DFT results

Within r2SCAN, ThN<sub>2</sub> (#139) is found to have a D<sub>calc</sub> of 10.91 g/cc, a formation energy ΔE<sub>cp</sub> relative to the most competing phases of 191 meV atom⁻¹, a cohesive energy per atom of 6.42 eV/atom and an electronic DOS g(E<sub>F</sub>) of 0.29 per eV per atom.
brucite Mg(OH)<sub>2</sub> (#164) was studied in r2SCAN, where its D<sub>calc</sub> equals 2.42 g/cc, its formation energy ΔE<sub>cp</sub> relative to the most competing phases equals -20 meV atom⁻¹ and its cohesive energy per atom equals 4.28 eV/atom. When it is measured, the density is 2360 kg/m³ (brucite, 288 K) and the cohesive energy is 2005.9 kJ/mol, or 4.1579 eV per atom (298.15 K, atomisation enthalpy at 298 K).
K<sub>2</sub>Li<sub>2</sub>GeO<sub>4</sub> (#2) was studied in r2SCAN, where its D<sub>calc</sub> equals 3.05 g/cc, its formation energy ΔE<sub>cp</sub> relative to the most competing phases equals 2 meV atom⁻¹ and its cohesive energy per atom equals 4.24 eV/atom.
Within PBE, Ca(HF<sub>2</sub>)<sub>2</sub> (#122) is found to have a D<sub>calc</sub> of 2.45 g/cc, a formation energy ΔE<sub>cp</sub> relative to the most competing phases of 54 meV atom⁻¹ and a cohesive energy per atom of 4.15 eV/atom. Measurements on Ca(HF2)2 (phase not stated) find a density of 2.613 g/cm³.
Na<sub>4</sub>CoO<sub>4</sub> (#2) was studied in PBE, where its D<sub>calc</sub> equals 2.81 g/cc, its formation energy ΔE<sub>cp</sub> relative to the most competing phases equals -53 meV atom⁻¹ and its cohesive energy per atom equals 3.74 eV/atom. In the lab, it shows a density of 2.87 g/cm³ (triclinic, directly measured, not X-ray density).
BiHgO<sub>2</sub>Cl (#129) was studied in optB86b-vdW, where its D<sub>calc</sub> equals 8.91 g/cc and its formation energy ΔE<sub>cp</sub> relative to the most competing phases equals 143 meV atom⁻¹.
Within r2SCAN, NaEuCu2F8 (I422) is found to have a D<sub>calc</sub> of 5.00 g/cc, a formation energy ΔE<sub>cp</sub> relative to the most competing phases of -10 meV atom⁻¹ and a cohesive energy per atom of 4.27 eV/atom.
Within r²SCAN+U, BeCo<sub>2</sub>OF<sub>4</sub> (#141) is found to have a D<sub>calc</sub> of 3.97 g/cc and a formation energy ΔE<sub>cp</sub> relative to the most competing phases of 101 meV atom⁻¹.